First-principles data

[DFT-r2SCAN] tetragonal CaSb2O4 in I4/mmm, No. 139 (remark: doubtful: two programs disagree under PBEsol): formation energy from the elements = -1.8 eV/atom
[DFT (LDA)] monoclinic HfTiZr2O2 in Cm, No. 8 (remark: doubtful: it includes the strain energy of another functional's geometry): formation energy from the elements = -2.0 eV/atom
[LAK] Au5Li4 in I4/mmm (remark: doubtful: it includes the strain energy of another functional's geometry): formation energy from the elements = -0.4 eV/atom
[SevenNet-l3i5 (machine-learned potential)] tetragonal HfZrTi2O8 in P-42m, No. 111: formation energy from the elements = -3.1 eV/atom
[DFT-r2SCAN] tetragonal TiPdAu in I4mm, No. 107: formation energy from the elements = -0.6 eV/atom
[DFT-r2SCAN] cubic NbAu2Zn in Fm-3m, No. 225: formation energy from the elements = -0.1 eV/atom
[RPA@r2SCAN] ScInAl2N4 in P4/mmm: formation energy from the elements = -1.0 eV/atom
[DFT (LDA)] orthorhombic ordered Ge0.5Si0.5O2 in Cmmm, No. 65: formation energy from the elements = -2.5 eV/atom
[DFT-r2SCAN] orthorhombic Mg3In2Si3 in Immm, No. 71: formation energy from the elements = 0.1 eV/atom
[PET-OMat-S (machine-learned potential)] AgIn5 in Cmmm (remark: doubtful: it relaxed to a cell whose proportions differ from the given one's by over 8%): formation energy from the elements = 0.0 eV/atom
[DFT-r2SCAN] rhombohedral IrAuF6 in R-3, No. 148 (remark: doubtful: it includes the strain energy of another functional's geometry): formation energy from the elements = -1.4 eV/atom
[BEEF-vdW] Fe3Co2 in C2/c (remark: doubtful: it includes the strain energy of another functional's geometry): formation energy from the elements = 0.2 eV/atom
[DFT-HSE06] MgVO2 in C2/m: formation energy from the elements = -2.7 eV/atom
[MS-PBEl] La2PdCu in P4/mmm: formation energy from the elements = -0.4 eV/atom
[DFT-PBEsol] rhombohedral LaPdCuCd in R3m, No. 160: formation energy from the elements = -0.4 eV/atom
[SOGGA11] triclinic BeHgGe2As4 in P1, No. 1 (remark: doubtful: it includes the strain energy of another functional's geometry): formation energy from the elements = 0.0 eV/atom
[DFT-PBEsol] tetragonal Cu4Ge in P4/nbm, No. 125: formation energy from the elements = 0.1 eV/atom
[DFT-r2SCAN] monoclinic GeSnSTe in P2/m, No. 10: formation energy from the elements = -0.1 eV/atom
[MACE-MPA-0 (machine-learned potential)] tetragonal Hg4SSeTe2 in I-4, No. 82: formation energy from the elements = -0.2 eV/atom
[DFT-HSE06] K2CaPbCl6 in Fm-3m: formation energy from the elements = -1.9 eV/atom
[PET-OMat-S (machine-learned potential)] tetragonal Fe5Ge in P4/mmm, No. 123: formation energy from the elements = 0.0 eV/atom
[DFT-PBEsol] Y2CoCuO6 in R-3: formation energy from the elements = -2.2 eV/atom
[DFT-PBEsol] rhombohedral CrFe3 in R-3m, No. 166: formation energy from the elements = 0.1 eV/atom
[SevenNet-l3i5 (machine-learned potential)] ZnZrF6 in P-31c: formation energy from the elements = -3.2 eV/atom
[DFT-PBEsol] cubic CdScPdNi in P-43m, No. 215: formation energy from the elements = -0.5 eV/atom
[TM] hexagonal ScAuGa in P-62m, No. 189 (remark: doubtful: it includes the strain energy of another functional's geometry): formation energy from the elements = -0.7 eV/atom
[rev-vdW-DF2] TiZrSnS6 in R3: formation energy from the elements = -1.2 eV/atom
[DFT-r2SCAN] SrCo2Ga2 in Fddd: formation energy from the elements = -0.1 eV/atom
[DFT-r2SCAN] triclinic ZnAl3AsTe4 in P1, No. 1: formation energy from the elements = -0.6 eV/atom
[MACE-MPA-0 (machine-learned potential)] Y2SO6 in I-42m: formation energy from the elements = -2.8 eV/atom
[AM05] monoclinic CsKLaBiTe4 in P2/m, No. 10: formation energy from the elements = -1.0 eV/atom
[rVV10] monoclinic Mo4ReS9Te in Cm, No. 8: formation energy from the elements = -0.8 eV/atom